{"compound": "(101) face of α-cristobalite (SiO₂) bearing 4.9 silicon–hydrogen bonds per square nanometer", "system": "(dimethylamino)trimethylsilane adsorbed, 1.63 nm² surface unit cell", "method": "ωB97M-V//r2SCAN+rVV10", "remark": "not checked against measurements", "molecular adsorption energy (negative if bound) [eV]": -0.49}